DFT results

gas-phase dissociative ionization e⁻ + iPrCpH → iPrCp + H⁺ + 2 e⁻, parent molecule: 1-isopropylcyclopentadiene by CCSD(T)//ωB97X-D3(BJ) -> thermochemical threshold energy at 0 K 17.06 eV
magnesium-doped ZrO₂ in the polar Pca2_1 phase, Mg on 3.12% of cation sites with compensating V_O on 1.56% of O sites, (001) film, εxx = εyy = 0%, single SQS cell (Zr₃₁MgO₆₃) by HSE06 on r²SCAN+rVV10 geometries (remark: not checked against measurements) -> calculated band gap (counting any defect levels) 5.1 eV
the gas-phase reaction WO2 → WO + O by ωB97M(2)//PBE0-D3(BJ) (remark: not checked against measurements; spin-orbit coupling is treated only roughly; a ground state's spin is unsure) -> bond dissociation enthalpy at 298 K 666.6 kJ/mol
clean W(110) surface, reaction Ru(EtCp)(dmpd) → C14H19Ru* + H* (by C-H scission; Ru(EtCp)(dmpd) = (2,4-dimethylpentadienyl)(ethylcyclopentadienyl)ruthenium), 1.13 nm² periodic slab model by RPBE//r²SCAN+rVV10 (remark: not checked against measurements) -> reaction energy (from the separated reactants to the adsorbed products) -3.11 eV
otherwise H-covered Si(110), reaction AlCl3(g) → AlCl2* + Cl* (dissociative adsorption) at two bonded surface atoms (bare Si and bare Si), 1.25 nm² cell by r²SCAN+rVV10 (remark: the saddle covers only a later part of the step) -> Al-Si distance at the transition state (a bond that the reaction forms) 2.43 Å, Cl-Si distance at the transition state (a bond that the reaction forms) 2.13 Å, Al-Cl distance at the transition state (a bond that the reaction breaks) 3.16 Å, lower bound on the transition state's imaginary frequency 40 cm-1
SiO₂/4H-SiC(112̄0) interface with one nearby C atom replaced by Si, distance to interface 2: 6.8 Å, within 4H-SiC, site coordination: 4 Si by HSE (remark: one site in one model; one charge is only metastable; this method missed its lab check) -> vertical level above valence band of 4H-SiC (charge +2 to +1) 0.12 eV, relaxation energy after the vertical transition (charge +2 to +1) 0.30 eV, mass-weighted displacement ΔQ between the charge states (+2/+1) 0.8 amu^½ Å
Na₃AgIn₂ (Fd3̄m, no. 227), r²SCAN geometry by r²SCAN + Boltzmann transport with a constant mean free path (remark: not checked against measurements) -> transverse orbital magnetoresistance Δρ/ρ (averaged over three axes, with field times mean free path at 100 T nm) 4.7 %, transverse orbital magnetoresistance Δρ/ρ (averaged over three axes, with field times mean free path at 1000 T nm) 63 %, longitudinal orbital magnetoresistance Δρ/ρ (averaged over three axes, with field times mean free path at 100 T nm) 2.6 %, longitudinal orbital magnetoresistance Δρ/ρ (averaged over three axes, with field times mean free path at 1000 T nm) 28 %
MoO₂I₂(ads) → MoOI₂(ads) + O(ads) on Mo(110) at a B precoverage of 23.2 nm⁻², periodic surface cell of 1.12 square nanometres by rev-vdW-DF2 (remark: this method missed its lab check on clean surfaces' barriers; the path may rise further; only an estimate, as no saddle converged) -> activation barrier from the adsorbed reactant 0.16 eV, energy of the transition state relative to the gas-phase reactant -1.44 eV
the gas-phase abstraction TaH3Cp2 + H → TaH2Cp2 + H2 by r²SCAN-D4//ωB97X-D3(BJ) (remark: the same calculation in ωB97M-V missed its lab check on activation energies; strong spin-orbit coupling is left out) -> activation enthalpy at 298 K (from separated reactants, doublet path) -14.5 kJ/mol
sapphire (aluminum(III) oxide), Cu interstitial defect, charge 0, spin 1/2, about C1 symmetry, nucleus: Cu with 6 O at 2.01 to 2.35 Å and 2 Al at 2.12 to 2.28 Å, part of the defect, 2.12 Å from the atom with the most spin by PBEsol on HSE06 geometries (remark: this charge is never the stable one) -> net spin on the atom (in its Voronoi cell) 0.200 electrons
beta-Si3N4 (P63/m), interstitial Ta by DD-RSH-CAM (remark: a lower state may be missing; this method missed its lab check on levels) -> zero phonon line (hole capture at charge +1) 3.89 eV, relaxation energy (hole capture at charge +1) 0.62 eV, mean phonon energy (hole capture at charge +1) 90 meV, lower bound on the Huang Rhys factor (hole capture at charge +1) 7.0, classical barrier to nonradiative capture (hole capture at charge +1) 4.26 eV, emission peak if radiative (hole capture at charge +1) 3.26 eV
GaAs (gallium monoarsenide) (F4̄3m, no. 216), interstitial H at the Ga core of the 90° Shockley partial, Burgers vector 1/6⟨112⟩, line along ⟨110⟩, glide plane (111), core structure: glide set, with the double-period reconstruction, one defect per 16.0 Å of line by r²SCAN -> distance from H to its nearest atom (at the core, charge +1) 1.65 Å, Löwdin charge of H (at the core, charge +1) -0.12 e, distance of its best site from the core's centre (charge +1) 1.8 Å, excess Voronoi volume of its best site in the clean core (charge +1) -0.4 %
an isolated pair of neutral Fe and Tl atoms, lowest electronic state found, relative to the separate atoms by scalar-relativistic r²SCAN (remark: not checked against measurements; lacks spin-orbit coupling, which matters here) -> interaction energy (1 Å apart) 181.7 eV, interaction energy (1.1 Å apart) 117.9 eV, interaction energy (1.2 Å apart) 77.77 eV, interaction energy (1.3 Å apart) 51.65 eV, interaction energy (1.4 Å apart) 33.80 eV, interaction energy (1.5 Å apart) 21.78 eV
antipolar orthorhombic (Pbca) Hf0.5Zr0.5O2 with Gd on 18.8% of the cation sites and compensating vacancies on 4.69% of the O sites, stress-free, one quasi-random Hf13Zr13Gd6O61 cell by r²SCAN (remark: not checked against measurements; the antipolar phase is strongly distorted; a more distorted form of the stress-free antipolar phase is lower) -> shortest edge of the pseudocubic cell 5.125 Å, middle edge of the pseudocubic cell 5.173 Å, longest edge of the pseudocubic cell 5.247 Å
Ge_Mo defect in a free-standing 2H-MoTe₂ monolayer by HSE (remark: such values missed their lab check) -> transition level above valence band (+1/0) 0.19 eV, transition level below conduction band (+1/0) 1.38 eV, transition level relative to the vacuum level (+1/0) -5.03 eV, transition level above valence band (0/-1) 0.78 eV, transition level below conduction band (0/-1) 0.79 eV, transition level relative to the vacuum level (0/-1) -4.44 eV
Ru (P63/mmc), free-standing 0.7 nm thick (10-10) film, 6 atomic layers, both faces Ru-terminated and cut 0.78 Å above the next layer, with 8.7 F atoms/nm² adsorbed in an ordered layer on the top face, 300 K, current along [1-210] by r²SCAN (remark: not checked against measurements; magnetic here, unlike the bulk, perhaps spuriously; functionals differ widely on its moments) -> ballistic conductance per width (Fermi level shifted by -0.2 eV) 11.9 G₀/nm, ballistic conductance per width (Fermi level shifted by -0.1 eV) 12.4 G₀/nm, ballistic conductance per width (Fermi level shifted by +0.1 eV) 12.5 G₀/nm, ballistic conductance per width (Fermi level shifted by +0.2 eV) 11.8 G₀/nm
Y + Y system (two neutral atoms in free space), most stable electronic state found, E = 0 for the dissociated atoms by scalar-relativistic PBE0 (remark: not checked against measurements) -> interaction energy (0.7 Å apart) 755.3 eV, interaction energy (0.8 Å apart) 479.1 eV, interaction energy (0.9 Å apart) 311.3 eV, interaction energy (1 Å apart) 204.3 eV, interaction energy (1.1 Å apart) 135.9 eV, interaction energy (1.2 Å apart) 90.31 eV
TaRhP (Pnma, no. 62), r2SCAN cell and atomic positions, with c > a > b by r²SCAN -> mean Fermi velocity 3.27 ×10⁵ m/s
non-crystalline In–Ga–Zn oxide with [In]:[Ga]:[Zn] = 1:1:2, Ga atom (bonded to 4 O; 3.27 Å from the defect) at interstitial H (charge -1; as H on metal; nearest metals Zn at 1.7 Å, In at 1.9 Å, Zn at 3.2 Å, Ga at 3.3 Å and Ga at 3.3 Å) by r²SCAN (remark: not checked against measurements; a learned potential made the glass; usually not the lowest form at this charge; without the cell's charged background, about 0.2 eV higher per unit of positive charge; with the core hole its sign may differ) -> initial-state Ga 1s binding-energy shift (relative to its element's mean in the defect-free film) 0.09 eV, initial-state Ga 1s binding-energy shift (relative to the same atom without the defect) -0.19 eV
the reaction AlI2* → AlI* + I* on Al-terminated θ-CuAl2(001) by RPBE//rev-vdW-DF2 -> activation barrier from the adsorbed reactant 0.30 eV
amorphous SiO₂ surface bearing 4.1 OH groups per nm², reaction O-H* + CCTBA → O-Co2(CO)6(C6H10·H)* (CCTBA = dicobalt hexacarbonyl tert-butylacetylene), 1.45 nm² periodic slab model by rev-vdW-DF2//r²SCAN+rVV10 (remark: not checked against measurements; one patch of a glass that a learned potential made; the reference surface relaxed to a lower form; the slab has a lower form) -> reaction energy (from the separated reactants to the adsorbed products) -0.23 eV
copper (110) surface, bare before adsorption, with 11.2 × 10¹⁴ H atoms/cm² adsorbed, reaction 1/2 H2(g) → H(surface), in-plane supercell area: 0.72 nm2 by rev-vdW-DF2//r²SCAN+rVV10 (remark: r2SCAN+rVV10 missed its lab check) -> mean reaction energy (from zero up to this coverage) -0.17 eV, mean reaction energy (from 8.4 per nm² up to this coverage) -0.20 eV
amorphous In-Ga oxide (In:Ga = 1:5), Ga atom (bonded to 5 O at 1.88 to 1.98 Å), defect-free, quenched sample 1 by r²SCAN with semicore states (remark: such values missed their lab check; a learned potential made the glass) -> quadrupole coupling C_Q of ⁷¹Ga -18.2 MHz
SiHBr₂ adsorbate on the silicon-terminated (111) face of TiSi₂ in the C54 structure by rev-vdW-DF2 -> shortest bond from adsorbate Si to surface Ti 2.59 Å, shortest bond from adsorbate Si to surface Si 2.85 Å, longest Br-Si bond length within the adsorbate 2.37 Å, Si-H bond length within the adsorbate 1.50 Å
amorphous indium-zinc oxide (1:3 In:Zn), O atom (bonded to 1 In and 3 Zn at 1.95 to 2.22 Å), quenched structure 2, no defects by LAK on r²SCAN geometries (remark: such values missed their lab check; a learned potential made the glass) -> quadrupole coupling C_Q of ¹⁷O 1.42 MHz
am-InGaZnO₄, O atom (bonded to 1 In and 2 Ga; to 1 In, 2 Ga and 1 Zn without the defect; 2.89 Å from the defect) at an O vacancy holding one H (charge +1; as H on metal; the missing O was bonded to 1 In, 1 Ga and 2 Zn; nearest metals Ga at 1.9 Å, In at 2.3 Å, Zn at 2.6 Å, Zn at 3.1 Å and In at 3.6 Å) by HSE06 on r²SCAN geometries (remark: such values missed their lab check; a learned potential made the glass; includes a lasting rearrangement of the glass) -> quadrupole coupling C_Q of ¹⁷O 5.43 MHz
gas-phase reaction SiH3(NHiPr) → SiH3(NH2) + propene by transition-state theory on CCSD(T)//PBE0-D3(BJ) (remark: not checked against measurements) -> log10 of the high-pressure rate constant in s⁻¹ (200 °C) -20.1, log10 of the high-pressure rate constant in s⁻¹ (300 °C) -14.2, log10 of the high-pressure rate constant in s⁻¹ (400 °C) -10.1
the gas-phase dissociative electron attachment e⁻ + SiPhF2 → SiF2⁻ + Ph by ωB97M-V//ωB97X-D3(BJ) (remark: not checked against measurements) -> thermochemical threshold energy at 0 K 1.82 eV
M-phase (P21/c) Hf₀.₅Zr₀.₅O₂ (1̄11) film with 5 layers of metal ions and vacuum on both sides, alternating Hf/Zr layers, coverage of 4 HF per 44 Å² surface cell on each side by r²SCAN+rVV10 (remark: not checked against measurements; sensitive to the arrangement of H) -> effective coordination number in cation layer 1 (counted from the face with the higher vacuum level) 7.1, effective coordination number in cation layer 2 (counted from the face with the higher vacuum level) 6.7, effective coordination number in cation layer 3 (counted from the face with the higher vacuum level) 6.7, effective coordination number in cation layer 4 (counted from the face with the higher vacuum level) 6.7, effective coordination number in cation layer 5 (counted from the face with the higher vacuum level) 7.1
B- and P-doped silica glass with B:P:Si = 3:2:14 (simulated as Si₂₈B₆P₄O₇₅), reaction B-O + NH3 → B-NH2 + H-O of one molecule with one B-O bond, at one 1.37 Å bond picked for a low transition state, with the attacked B bonded to 3 O, and the leaving O to 1 B and 1 Si at an angle of 144° to the bond, with the molecule beside it, before it reacts by r²SCAN+rVV10 (remark: the glass is a bond-switching model) -> Bader charge of the attacked B 2.43 e, Bader charge of the leaving O -1.62 e, Bader charge of the molecule's N -1.36 e, Bader charge of the transferred H 0.48 e
amorphous In-Zn oxide (In:Zn = 1:5), O atom (bonded to 4 Zn; 3.21 Å from the defect) at an O vacancy (charge 0; the missing O was bonded to 1 In and 3 Zn; nearest metals Zn at 1.6 Å, Zn at 1.7 Å, In at 2.2 Å, Zn at 2.6 Å and Zn at 3.1 Å) by LAK on r²SCAN geometries (remark: such values missed their lab check; a learned potential made the glass) -> quadrupole coupling C_Q of ¹⁷O -1.99 MHz
amorphous indium-gallium oxide (1:1 In:Ga), O atom (bonded to 3 In and 1 Ga; 3.13 Å from the defect) at interstitial H (charge -1; as H on metal; nearest metals In at 1.8 Å, Ga at 2.1 Å, In at 2.3 Å, Ga at 3.3 Å and In at 3.4 Å) by HSE06 on r²SCAN geometries (remark: such values missed their lab check; a learned potential made the glass; usually not the lowest form at this charge) -> quadrupole coupling C_Q of ¹⁷O -2.85 MHz